{"formula": "H adatom on Mo(110) precovered with 10.7 CO per nm²", "case": "1.12 nm² of surface per periodic cell", "xc": "rev-vdW-DF2", "sum of net atomic Bader charges over the adsorbate [e]": -0.37, "work function change upon adsorption, ΔΦ [eV]": 0.00, "highest-frequency harmonic mode of the adsorbate [1/cm]": 1271}
{"formula": "Ir(hfac)(CO)2 adsorbed on Ir(111) precovered with 11.2 Al per nm²", "case": "1.61 nm² cell, hfac: hexafluoroacetylacetonate", "xc": "rev-vdW-DF2", "remark": "the surface itself rearranges; it may split as it lands; the search may have missed a lower arrangement of the layer", "sum of net atomic Bader charges over the adsorbate [e]": -4.07, "work function change upon adsorption, ΔΦ [eV]": 0.29, "highest-frequency harmonic mode of the adsorbate [1/cm]": 3103}